Task: estimate the HSE06 ΔSCF on r2SCAN geometries result for the nearest metal to an H on metal at an O vacancy holding one H (charge +1) in InGaZnO₄ in the amorphous state (remark: not checked against measurements; a learned potential made the glass; some sites include a lasting rearrangement of the glass).
Answer: Ga 2p ΔBE spread (1σ over the 22 selected sites that are Ga) 0.27 eV